DFT results

DFT (r2SCAN) run on amorphous Ga-Zn oxide (Ga:Zn = 2:1), O atom (bonded to 1 Ga and 3 Zn; to 1 Ga and 2 Zn without the defect; 2.69 Å from the defect) at interstitial H (charge -1; as H on metal; nearest metals Ga at 1.6 Å, Zn at 1.8 Å, Ga at 2.9 Å, Ga at 3.2 Å and Zn at 3.2 Å) (remark: not checked against measurements; a learned potential made the glass; usually not the lowest form at this charge; without the cell's charged background, about 0.2 eV higher per unit of positive charge; with the core hole its sign may differ) finished: O 1s binding energy shift in the initial-state approximation, relative to the O mean in the pristine film = -0.29 eV, O 1s binding energy shift in the initial-state approximation, relative to the same atom without the defect = -0.04 eV
DFT (r2SCAN) run on indium gallium oxide (amorphous, 3 In per 1 Ga), O atom (bonded to 3 In and 1 Ga; 3.27 Å from the defect) at an O vacancy holding two H (charge 0; as two H on metals; the missing O was bonded to 3 In and 1 Ga; nearest metals Ga at 2.1 Å, In at 2.2 Å, In at 2.2 Å, In at 2.3 Å and In at 3.6 Å) (remark: not checked against measurements; a learned potential made the glass; with the core hole its sign may differ) finished: O 1s binding energy shift in the initial-state approximation, relative to the O mean in the pristine film = -0.18 eV, O 1s binding energy shift in the initial-state approximation, relative to the same atom without the defect = 0.03 eV
DFT (r2SCAN) run on amorphous In-Ga-Zn-O (In:Ga:Zn = 1:4:1), O atom (bonded to 2 In and 1 Ga; 3.85 Å from the defect) at interstitial H (charge +1; as a hydroxyl; nearest metals Ga at 2.4 Å, Zn at 2.5 Å, Ga at 3.1 Å, Ga at 3.2 Å and Ga at 3.3 Å) (remark: not checked against measurements; a learned potential made the glass; includes a lasting rearrangement of the glass; without the cell's charged background, about 0.2 eV higher per unit of positive charge; with the core hole its sign may differ) finished: O 1s binding energy shift in the initial-state approximation, relative to the O mean in the pristine film = -0.05 eV, O 1s binding energy shift in the initial-state approximation, relative to the same atom without the defect = 0.13 eV
DFT (r2SCAN) run on am-Ga2O3, O atom (bonded to 3 Ga; 3.58 Å from the defect) at interstitial H (charge -1; as a hydroxyl; nearest metals Ga at 2.5 Å, Ga at 2.6 Å, Ga at 2.9 Å, Ga at 3.2 Å and Ga at 3.2 Å) (remark: not checked against measurements; a learned potential made the glass; it may ionize in a larger cell; metals trap two of the electrons; without the cell's charged background, about 0.2 eV higher per unit of positive charge; with the core hole its sign may differ) finished: O 1s binding energy shift in the initial-state approximation, relative to the O mean in the pristine film = -0.60 eV, O 1s binding energy shift in the initial-state approximation, relative to the same atom without the defect = -0.07 eV
DFT (r2SCAN) run on gallium zinc oxide (amorphous, 5 Ga per 1 Zn), O atom (bonded to 2 Ga and 1 Zn; 3.12 Å from the defect) at an O vacancy (charge 0; the missing O was bonded to 1 Ga and 2 Zn; nearest metals Ga at 1.5 Å, Zn at 1.6 Å, Zn at 2.5 Å, Ga at 3.2 Å and Ga at 3.5 Å) (remark: not checked against measurements; a learned potential made the glass; with the core hole its sign may differ) finished: O 1s binding energy shift in the initial-state approximation, relative to the O mean in the pristine film = -0.32 eV, O 1s binding energy shift in the initial-state approximation, relative to the same atom without the defect = 0.25 eV
DFT (r2SCAN) run on indium gallium oxide (amorphous, 1 In per 2 Ga), O atom (bonded to 4 In; 3.66 Å from the defect) at interstitial H (charge -1; as a hydroxyl; nearest metals In at 2.5 Å, In at 2.5 Å, Ga at 2.5 Å, Ga at 2.6 Å and In at 2.6 Å) (remark: not checked against measurements; a learned potential made the glass; metals trap two of the electrons, and in HSE06 such forms are almost never as stable as charge +1; without the cell's charged background, about 0.2 eV higher per unit of positive charge; with the core hole its sign may differ) finished: O 1s binding energy shift in the initial-state approximation, relative to the O mean in the pristine film = -0.22 eV, O 1s binding energy shift in the initial-state approximation, relative to the same atom without the defect = 0.03 eV
DFT (r2SCAN) run on a-InGaZnO4 at a low density of 5.53 g/cm³, O atom (bonded to 1 In and 2 Ga; 3.44 Å from the defect) at an O vacancy with one H 2.7 Å away (charge -1; as H on metal; the missing O was bonded to 1 Ga and 2 Zn; the metals nearest to the vacant site are Ga at 1.4 Å, Zn at 1.8 Å, Ga at 2.9 Å, Zn at 3.4 Å and Ga at 3.7 Å) (remark: not checked against measurements; a learned potential made the glass; metals trap two of the electrons, and in HSE06 such forms are almost never as stable as charge +1; without the cell's charged background, about 0.2 eV higher per unit of positive charge; with the core hole its sign may differ) finished: O 1s binding energy shift in the initial-state approximation, relative to the O mean in the pristine film = 0.17 eV, O 1s binding energy shift in the initial-state approximation, relative to the same atom without the defect = -0.13 eV
DFT (r2SCAN) run on amorphous In-Ga-Zn-O (In:Ga:Zn = 2:3:1), O atom (bonded to 1 In and 2 Ga; to 2 Ga without the defect; 3.26 Å from the defect) at an O vacancy holding one H (charge +1; as H on metal; the missing O was bonded to 1 In, 2 Ga and 1 Zn; nearest metals Ga at 1.8 Å, Zn at 2.2 Å, In at 2.4 Å, Ga at 3.1 Å and Zn at 3.5 Å) (remark: not checked against measurements; a learned potential made the glass; includes a lasting rearrangement of the glass; without the cell's charged background, about 0.2 eV higher per unit of positive charge; with the core hole its sign may differ) finished: O 1s binding energy shift in the initial-state approximation, relative to the O mean in the pristine film = 0.04 eV, O 1s binding energy shift in the initial-state approximation, relative to the same atom without the defect = -0.01 eV